{"formula": "ZB gallium arsenide", "case": "oxygen in an interstitial position (O_i), N_defect = 1e20 cm^-3, charge state -2, free-carrier scattering omitted", "xc": "PBEsol (partly with r2SCAN force constants) + T-matrix and Boltzmann transport", "remark": "the same calculation in r2SCAN missed its lab check on dopants that give free carriers; the defect's scattering is probably a little low", "lattice thermal conductivity at 300 K (free paths limited by boundaries to 20 nm) [W/(m K)]": 4.36, "lattice thermal conductivity at 300 K (free paths limited by boundaries to 100 nm) [W/(m K)]": 7.93, "lattice thermal conductivity at 300 K (free paths limited by boundaries to 1000 nm) [W/(m K)]": 13.7}
{"formula": "3C-SiC", "sg": "F-43m", "case": "Cd on C's site, charge +1, 3 unpaired electrons, no free-carrier scattering", "xc": "PBEsol (partly with r2SCAN force constants) + T-matrix and Boltzmann transport", "remark": "the same calculation in r2SCAN missed its lab check on dopants that give free carriers; the defect's scattering is probably a little low; leaves out scattering by the defect's spin or reorientation; may not be converged in the phonon mesh; from a small supercell, whose images affect the defect strongly", "lattice thermal conductivity at 300 K (1e17 defects/cm³) [W/(m K)]": 478, "lattice thermal conductivity at 300 K (1e18 defects/cm³) [W/(m K)]": 461, "lattice thermal conductivity at 300 K (1e19 defects/cm³) [W/(m K)]": 375, "lattice thermal conductivity at 300 K (1e20 defects/cm³) [W/(m K)]": 166}
{"formula": "B1 magnesium oxide", "case": "nitrogen replacing oxygen (N_O), defect charge +1, spin moment 2 μB, concentration 1·10²⁰ cm⁻³, neglecting scattering by free electrons and holes", "xc": "PBEsol (partly with r2SCAN force constants) + T-matrix and Boltzmann transport", "remark": "the same calculation in r2SCAN missed its lab check on dopants that give free carriers; the defect's scattering is probably a little low; leaves out scattering by the defect's spin or reorientation; sensitive to a small gap between the defect's levels", "lattice thermal conductivity at 300 K (free paths limited by boundaries to 20 nm) [W/(m K)]": 16.4, "lattice thermal conductivity at 300 K (free paths limited by boundaries to 100 nm) [W/(m K)]": 24.2, "lattice thermal conductivity at 300 K (free paths limited by boundaries to 1000 nm) [W/(m K)]": 30.1}
{"formula": "indium gallium zinc oxide", "sg": "R3m", "case": "zirconium replacing indium (Zr_In), ordered approximant, 1e20 defects/cc, each with charge +1, excl. free-carrier scattering, directional avg.", "xc": "r2SCAN + T-matrix and Boltzmann transport", "remark": "this method missed its lab check on dopants that give free carriers; the change in the bonds probably reaches beyond the atoms calculated; the real, disordered material conducts heat much less well", "lattice thermal conductivity at 300 K (with only the defect's mass change) [W/(m K)]": 24.5}
{"formula": "cubic diamond (carbon)", "case": "substitutional silver (Ag_C), defect conc. 1E20/cm³, zero charge, 3 unpaired e⁻", "xc": "PBEsol (partly with r2SCAN force constants) + T-matrix and Boltzmann transport", "remark": "the same calculation in r2SCAN missed its lab check; leaves out scattering by the defect's spin or reorientation; from a small supercell, whose images affect the defect strongly", "lattice thermal conductivity at 300 K (free paths limited by boundaries to 20 nm) [W/(m K)]": 64.2, "lattice thermal conductivity at 300 K (free paths limited by boundaries to 100 nm) [W/(m K)]": 175, "lattice thermal conductivity at 300 K (free paths limited by boundaries to 1000 nm) [W/(m K)]": 333}
{"formula": "alpha-gallium nitride", "case": "erbium replacing gallium (Er_Ga), charge state 0, defect concentration 1×10²⁰ cm⁻³, orientational average", "xc": "HSE06 (partly with r2SCAN force constants) + T-matrix and Boltzmann transport", "remark": "the same calculation in r2SCAN missed its lab check; from a small supercell, whose images affect the defect strongly", "lattice thermal conductivity at 300 K (free paths limited by boundaries to 20 nm) [W/(m K)]": 17.0, "lattice thermal conductivity at 300 K (free paths limited by boundaries to 100 nm) [W/(m K)]": 36.3, "lattice thermal conductivity at 300 K (free paths limited by boundaries to 1000 nm) [W/(m K)]": 60.5}
{"formula": "β-silicon nitride", "sg": "P63/m", "case": "antimony replacing silicon (Sb_Si), direction-averaged, q = +1, n_def = 1e20 cm⁻³, carrier-phonon scattering not included", "xc": "HSE06 (partly with r2SCAN force constants) + T-matrix and Boltzmann transport", "remark": "the same calculation in r2SCAN missed its lab check on dopants that give free carriers; may not be converged in the phonon mesh; this method makes the pure crystal's conductivity far too high", "lattice thermal conductivity at 300 K (with only the defect's mass change) [W/(m K)]": 84.4}
{"formula": "corundum (aluminum oxide)", "case": "lithium in an interstitial position (Li_i), N_defect = 1e20 cm^-3, charge state +1, free-carrier scattering omitted", "xc": "HSE06 (partly with r2SCAN force constants) + T-matrix and Boltzmann transport", "remark": "the same calculation in r2SCAN missed its lab check on dopants that give free carriers; the defect's scattering is probably a little low", "lattice thermal conductivity at 300 K (perpendicular to c) [W/(m K)]": 34.1, "lattice thermal conductivity at 300 K (along c) [W/(m K)]": 35.3}
{"formula": "zinc-blende InP", "sg": "F-43m", "xc": "r2SCAN + Boltzmann transport (3- and 4-phonon scattering)", "remark": "only informally compared with measurements", "lattice thermal conductivity at 300 K (isotopically pure) [W/(m K)]": 64.9}
{"formula": "zinc-blende gallium phosphide", "sg": "F-43m", "case": "cobalt replacing gallium (Co_Ga), defect charge -1, spin moment 3 μB, concentration 1·10²⁰ cm⁻³, neglecting scattering by free electrons and holes", "xc": "HSE06 (partly with r2SCAN force constants) + T-matrix and Boltzmann transport", "remark": "the same calculation in r2SCAN missed its lab check on dopants that give free carriers; the defect's scattering is probably a little low; leaves out scattering by the defect's spin or reorientation; the change in the bonds probably reaches beyond the atoms calculated", "lattice thermal conductivity at 300 K (with only the defect's force-constant change) [W/(m K)]": 93.6}
{"formula": "α-Ga2O3", "sg": "R-3c", "case": "interstitial H, charge +1, no free-carrier scattering, 1e20 defects/cm³, averaged over directions", "xc": "r2SCAN + T-matrix and Boltzmann transport", "remark": "this method missed its lab check on dopants that give free carriers; the defect's scattering is probably a little low", "lattice thermal conductivity at 300 K (free paths limited by boundaries to 20 nm) [W/(m K)]": 5.67, "lattice thermal conductivity at 300 K (free paths limited by boundaries to 100 nm) [W/(m K)]": 8.71, "lattice thermal conductivity at 300 K (free paths limited by boundaries to 1000 nm) [W/(m K)]": 12.8}
{"formula": "wurtzite aluminum nitride", "case": "boron in an interstitial position (B_i), N_defect = 1e20 cm^-3, charge state +1, free-carrier scattering omitted", "xc": "r2SCAN + T-matrix and Boltzmann transport", "remark": "this method missed its lab check on dopants that give free carriers; the defect's scattering is probably a little low", "lattice thermal conductivity at 300 K (perpendicular to c) [W/(m K)]": 167, "lattice thermal conductivity at 300 K (along c) [W/(m K)]": 154}
{"formula": "zinc-blende AlP", "sg": "F-43m", "case": "Si on Al's site, charge +1, no free-carrier scattering, 1e20 defects/cm³", "xc": "HSE06 (partly with r2SCAN force constants) + T-matrix and Boltzmann transport", "remark": "the same calculation in r2SCAN missed its lab check on dopants that give free carriers", "lattice thermal conductivity at 300 K (with only the defect's mass change) [W/(m K)]": 105}
{"formula": "diamond cubic silicon", "sg": "Fd-3m", "case": "molybdenum in an interstitial position (Mo_i), neutral charge state", "xc": "HSE06 (partly with r2SCAN force constants) + T-matrix and Boltzmann transport", "remark": "the same calculation in r2SCAN missed its lab check; from a small supercell, whose images affect the defect strongly", "lattice thermal conductivity at 300 K (1e17 defects/cm³) [W/(m K)]": 173, "lattice thermal conductivity at 300 K (1e18 defects/cm³) [W/(m K)]": 169, "lattice thermal conductivity at 300 K (1e19 defects/cm³) [W/(m K)]": 140, "lattice thermal conductivity at 300 K (1e20 defects/cm³) [W/(m K)]": 71.7}
{"formula": "bixbyite indium(III) oxide", "case": "iron replacing indium (Fe_In), In site symmetry S6, defect charge 0, 5 unpaired e⁻, N_def = 1e20 cm^-3", "xc": "PBEsol (partly with r2SCAN force constants) + T-matrix and Boltzmann transport", "remark": "the same calculation in r2SCAN missed its lab check; leaves out scattering by the defect's spin or reorientation", "lattice thermal conductivity at 300 K (with only the defect's mass change) [W/(m K)]": 12.5, "lattice thermal conductivity at 300 K (with only the defect's force-constant change) [W/(m K)]": 12.3}
{"formula": "AlSb", "sg": "F-43m", "case": "C on Sb's site, charge -1, no free-carrier scattering, 1e20 defects/cm³", "xc": "r2SCAN + T-matrix and Boltzmann transport", "remark": "this method missed its lab check on dopants that give free carriers", "lattice thermal conductivity at 300 K (with only the defect's mass change) [W/(m K)]": 31.9}